DFT results

Crystal; Space group; Case; Theory; Remark; Result
ruthenium monosilicide; No. 221; freestanding 1.77 nm thick membrane with (111) surface orientation, made, conduction along [1-21] at 300 K, 21 layers of atoms, each face ending in silicon; RPBE on rescaled r2SCAN geometries; not checked against measurements; "conductance per unit width in the ballistic limit (Fermi energy shifted by -0.2 eV) 12.3 G₀/nm; conductance per unit width in the ballistic limit (Fermi energy shifted by -0.1 eV) 11.4 G₀/nm; conductance per unit width in the ballistic limit (Fermi energy shifted by +0.1 eV) 9.76 G₀/nm; conductance per unit width in the ballistic limit (Fermi energy shifted by +0.2 eV) 8.02 G₀/nm"
tungsten disilicide; No. 139; freestanding 0.91 nm thick membrane with (110) surface orientation, made, 4-layer slab at 300 K, current in the [1-10] direction; r²SCAN; not checked against measurements; "conductance per unit width in the ballistic limit (Fermi energy shifted by -0.2 eV) 7.47 G₀/nm; conductance per unit width in the ballistic limit (Fermi energy shifted by -0.1 eV) 7.24 G₀/nm; conductance per unit width in the ballistic limit (Fermi energy shifted by +0.1 eV) 5.80 G₀/nm; conductance per unit width in the ballistic limit (Fermi energy shifted by +0.2 eV) 4.51 G₀/nm"
rhodium silicide; No. 198; freestanding 0.81 nm thick membrane with (111) surface orientation, made, asymmetric slab of 12 atomic layers, Rh-terminated top surface cut 0.81 Å above the next Si layer, T = 300 K, transport along [10-1]; PBEsol on rescaled r2SCAN geometries; "not checked against measurements; very sensitive to the Fermi level"; "ballistic electrical conductance per unit transverse length 2.75 G₀/nm; area-normalized ballistic conductance 0.264 ×10¹⁵ S/m²; ballistic conductance per unit area relative to bulk 2.62; fraction of bulk conductivity at the same constant scattering time 1.33"
Rh; Fm-3m; free-standing 0.67 nm thick (110) film, 5 atomic layers, 300 K, current along [001]; r²SCAN; "not checked against measurements; magnetic here, unlike the bulk, perhaps spuriously; functionals differ widely on its moments"; "ballistic electrical conductance per unit transverse length 13.5 G₀/nm; area-normalized ballistic conductance 1.56 ×10¹⁵ S/m²; ballistic conductance per unit area relative to bulk 0.654; fraction of bulk conductivity at the same constant scattering time 0.505; majority-spin fraction of the ballistic conductance 55 %"
cobalt disilicide; No. 225; freestanding 0.71 nm thick membrane with (100) surface orientation, made, 5-atomic-layer slab, Si termination on both surfaces, ordered H overlayer adsorbed on the upper one at a coverage of 7.1 atoms/nm², 300 K, current ∥ [011]; PBEsol on rescaled r2SCAN geometries; not checked against measurements; "conductance per unit width in the ballistic limit (Fermi energy shifted by -0.2 eV) 7.44 G₀/nm; conductance per unit width in the ballistic limit (Fermi energy shifted by -0.1 eV) 6.76 G₀/nm; conductance per unit width in the ballistic limit (Fermi energy shifted by +0.1 eV) 7.01 G₀/nm; conductance per unit width in the ballistic limit (Fermi energy shifted by +0.2 eV) 7.66 G₀/nm"
molybdenum phosphide; No. 187; freestanding 3.08 nm thick membrane with (10-10) surface orientation, made, 22 atomic layers thick, inequivalent surfaces, P termination on top, current in the [1-210] direction at 300 K; r²SCAN; not checked against measurements; "ballistic electrical conductance per unit transverse length 20.8 G₀/nm; area-normalized ballistic conductance 0.524 ×10¹⁵ S/m²; ballistic conductance per unit area relative to bulk 0.874; fraction of bulk conductivity at the same constant scattering time 0.724"
scandium trialuminide; No. 221; freestanding 1.18 nm thick membrane with (111) surface orientation, made, 5-layer slab at 300 K, current in the [10-1] direction; PBEsol on rescaled r2SCAN geometries; not checked against measurements; "conductance per unit width in the ballistic limit (Fermi energy shifted by -0.2 eV) 6.54 G₀/nm; conductance per unit width in the ballistic limit (Fermi energy shifted by -0.1 eV) 5.25 G₀/nm; conductance per unit width in the ballistic limit (Fermi energy shifted by +0.1 eV) 5.98 G₀/nm; conductance per unit width in the ballistic limit (Fermi energy shifted by +0.2 eV) 6.44 G₀/nm"
gold; No. 225; freestanding 0.71 nm thick membrane with (111) surface orientation, made, 3-layer slab at 300 K, current in the [1-21] direction; r²SCAN; not checked against measurements; "conductance per unit width in the ballistic limit (Fermi energy shifted by -0.2 eV) 7.60 G₀/nm; conductance per unit width in the ballistic limit (Fermi energy shifted by -0.1 eV) 8.09 G₀/nm; conductance per unit width in the ballistic limit (Fermi energy shifted by +0.1 eV) 8.40 G₀/nm; conductance per unit width in the ballistic limit (Fermi energy shifted by +0.2 eV) 8.33 G₀/nm"
nickel monosilicide; No. 62; freestanding 0.77 nm thick membrane with (100) surface orientation, made, 12-atomic-layer slab, both surfaces Si-terminated, unrelaxed spacing of 0.87 Å to the subsurface Ni layer, ordered F adlayer (5.4 atoms/nm²) on the top surface, T = 300 K, transport along [010]; PBEsol on rescaled r2SCAN geometries; not checked against measurements; "conductance per unit width in the ballistic limit (Fermi energy shifted by -0.2 eV) 7.04 G₀/nm; conductance per unit width in the ballistic limit (Fermi energy shifted by -0.1 eV) 6.53 G₀/nm; conductance per unit width in the ballistic limit (Fermi energy shifted by +0.1 eV) 5.42 G₀/nm; conductance per unit width in the ballistic limit (Fermi energy shifted by +0.2 eV) 5.07 G₀/nm"
RhAl; Pm-3m; free-standing 1.05 nm thick (110) film, 5 atomic layers, with 8 F atoms/nm² adsorbed in an ordered layer on the top face, 300 K, current along [1-10]; PBEsol on rescaled r2SCAN geometries; not checked against measurements; "conductance per unit width in the ballistic limit (Fermi energy shifted by -0.2 eV) 5.77 G₀/nm; conductance per unit width in the ballistic limit (Fermi energy shifted by -0.1 eV) 5.71 G₀/nm; conductance per unit width in the ballistic limit (Fermi energy shifted by +0.1 eV) 4.67 G₀/nm; conductance per unit width in the ballistic limit (Fermi energy shifted by +0.2 eV) 4.60 G₀/nm"
dimolybdenum nitride; No. 141; freestanding 0.4 nm thick membrane with (001) surface orientation, made, 6 atomic layers, 300 K, current along the less conductive in-plane <100> axis; r²SCAN; not checked against measurements; "conductance per unit width in the ballistic limit (Fermi energy shifted by -0.2 eV) 1.88 G₀/nm; conductance per unit width in the ballistic limit (Fermi energy shifted by -0.1 eV) 1.46 G₀/nm; conductance per unit width in the ballistic limit (Fermi energy shifted by +0.1 eV) 2.22 G₀/nm; conductance per unit width in the ballistic limit (Fermi energy shifted by +0.2 eV) 2.36 G₀/nm"
ruthenium aluminide; No. 221; freestanding 0.75 nm thick membrane with (100) surface orientation, made, 5-atomic-layer slab, Al termination on both surfaces, ordered N overlayer adsorbed on the upper one at a coverage of 5.6 atoms/nm², 300 K, current ∥ [010]; RPBE on rescaled r2SCAN geometries; not checked against measurements; "ballistic electrical conductance per unit transverse length 6.56 G₀/nm; area-normalized ballistic conductance 0.673 ×10¹⁵ S/m²; ballistic conductance per unit area relative to bulk 0.543; fraction of bulk conductivity at the same constant scattering time 0.539; ballistic conductance relative to the clean film along the same crystal direction 1.38"